First-principles data

r2SCAN+U+rVV10 predicts that NiSc2SbO6 [P-1, triclinic] has a density ρ of 4.85 g cm⁻³.
r2SCAN+U+rVV10 predicts that ZrF4 [P21/c] (no spin) has a density ρ of 4.69 g cm⁻³. Experimentally, ZrF4 (monoclinic, C2/c) has a density of 4.54 g/cm³.
r²SCAN predicts that Gd2Zn2O5 [C222_1, orthorhombic] has a density ρ of 6.74 g cm⁻³, a signed distance to the hull of all other phases (positive above) of 156 meV per atom and a cohesive energy (E_coh) of 5.44 eV per atom.
r²SCAN gives TcNiSi2 [P2_1, monoclinic] a density ρ of 7.17 g cm⁻³, a signed distance to the hull of all other phases (positive above) of 109 meV per atom, a cohesive energy (E_coh) of 5.50 eV per atom and a Fermi-level density of states of 0.41 per eV per atom.
r2SCAN+rVV10 gives BaWC2 [P1] a density ρ of 7.20 g cm⁻³, a signed distance to the hull of all other phases (positive above) of 208 meV per atom, a cohesive energy (E_coh) of 6.47 eV per atom and a Fermi-level density of states of 0.26 per eV per atom.
r2SCAN+rVV10 gives In2CrTe6 [P-1] a density ρ of 6.46 g cm⁻³, a signed distance to the hull of all other phases (positive above) of 49 meV per atom and a cohesive energy (E_coh) of 2.99 eV per atom.
GGA-PBEsol predicts that FePtSi2 [Pmn21] has a density ρ of 9.74 g cm⁻³ and a Fermi-level density of states of 0.26 per eV per atom.
r²SCAN predicts that Mo2N3 [P6_3/mmc, hexagonal] has a density ρ of 6.86 g cm⁻³, a cohesive energy (E_coh) of 5.29 eV per atom and a Fermi-level density of states of 0.582 per eV per atom.
r²SCAN gives Mg3VO4 [R-3m, rhombohedral] a density ρ of 4.14 g cm⁻³, a signed distance to the hull of all other phases (positive above) of 9 meV per atom and a cohesive energy (E_coh) of 5.43 eV per atom.
r²SCAN gives Sr3SnOSe4 [Cmc2_1, orthorhombic] (without spin polarization) a density ρ of 4.83 g cm⁻³ and a cohesive energy (E_coh) of 4.32 eV per atom.
r²SCAN gives HoMnB4 [Pbam] a density ρ of 7.63 g cm⁻³, a signed distance to the hull of all other phases (positive above) of -73 meV per atom and a Fermi-level density of states of 0.29 per eV per atom.
r²SCAN predicts that Fe3Pd2Pt [Cmmm, orthorhombic] has a density ρ of 11.55 g cm⁻³, a signed distance to the hull of all other phases (positive above) of 9 meV per atom, a cohesive energy (E_coh) of 4.84 eV per atom and a Fermi-level density of states of 0.61 per eV per atom.
r²SCAN predicts that Mn2Ga6P [Cmm2, orthorhombic] has a density ρ of 5.89 g cm⁻³, a signed distance to the hull of all other phases (positive above) of 87 meV per atom, a cohesive energy (E_coh) of 3.15 eV per atom and a Fermi-level density of states of 0.28 per eV per atom.
GGA-PBEsol gives VPdSi [Pnma] a density ρ of 7.51 g cm⁻³, a signed distance to the hull of all other phases (positive above) of 123 meV per atom and a Fermi-level density of states of 0.62 per eV per atom.
r2SCAN+rVV10 predicts that Mg5CrAs4 [P21/m] has a density ρ of 3.54 g cm⁻³, a signed distance to the hull of all other phases (positive above) of 171 meV per atom, a cohesive energy (E_coh) of 3.04 eV per atom and a Fermi-level density of states of 0.14 per eV per atom.
r²SCAN gives ScInF6 [R-3] a density ρ of 3.72 g cm⁻³, a signed distance to the hull of all other phases (positive above) of 1 meV per atom and a cohesive energy (E_coh) of 4.99 eV per atom.